At the r2SCAN level, NiAg in Pmma (remark: doubtful) shows a Fermi velocity averaged over the Fermi surface of 2.959 10⁵ m/s.

At the TPSS level, MoIr2 in P6/mmm (on the lattice of MoNi2) (remark: doubtful) shows a Fermi velocity averaged over the Fermi surface of 6.728 10⁵ m/s.

According to PBEsol, GaAlNBi in P3m1 (remark: doubtful) has a Fermi velocity averaged over the Fermi surface of 7.879 10⁵ m/s.

At the r2SCAN level, Sr<sub>2</sub>PdCd in P4/mmm (remark: doubtful) shows a Fermi velocity averaged over the Fermi surface of 5.659 10⁵ m/s.

According to PBEsol, In<sub>2</sub>Sn in Fm-3m (on the lattice of In2Ge) has a Fermi velocity averaged over the Fermi surface of 9.878 10⁵ m/s.

According to HSE06, Ni2CuGa in P4/mmm (remark: doubtful) has a Fermi velocity averaged over the Fermi surface of 6.338 10⁵ m/s.

According to SCAN, L12 Pt<sub>3</sub>Ag in Pm-3m (-1% uniaxial strain along [110]) has a Fermi velocity averaged over the Fermi surface of 4.215 10⁵ m/s.

According to r2SCAN, AlTaNi<sub>2</sub> in P4/mmm (remark: doubtful) has a Fermi velocity averaged over the Fermi surface of 4.571 10⁵ m/s.

At the r2SCAN level, CoNiAl<sub>2</sub> in Fm-3m (remark: doubtful) shows a Fermi velocity averaged over the Fermi surface of 8.620 10⁵ m/s.

At the HSE12s level, Ti in P6/mmm (+1% uniaxial strain along [0001]) shows a Fermi velocity averaged over the Fermi surface of 2.139 10⁵ m/s, a strain energy per atom of 1.742 meV atom⁻¹ and an applied uniaxial stress (σ > 0 for tension) of 3.105 GPa.

At the LDA+SOC level, AuCu3-type YTl3 in Pm-3m shows a Fermi velocity averaged over the Fermi surface of 6.063 10⁵ m/s.

According to WC, CdSc<sub>2</sub>Zr in P4/mmm (remark: doubtful) has a Fermi velocity averaged over the Fermi surface of 2.275 10⁵ m/s.

According to TM, YGa2Sb in P4/mmm (remark: doubtful) has a Fermi velocity averaged over the Fermi surface of 6.971 10⁵ m/s.

According to r2SCAN+SOC, Hf<sub>2</sub>GaC in R3m (at 2 GPa) has a Fermi velocity averaged over the Fermi surface of 6.356 10⁵ m/s.

At the r2SCAN level, Rh<sub>2</sub>CuAl in P2/m (on the lattice of Ni2CuAl) (remark: doubtful) shows a Fermi velocity averaged over the Fermi surface of 5.221 10⁵ m/s.

According to PBEsol, AgCu in P4/mmm (-1% uniaxial strain along [100]) (remark: doubtful) has a Fermi velocity averaged over the Fermi surface of 11.54 10⁵ m/s and an applied uniaxial stress (σ > 0 for tension) of -0.731 GPa.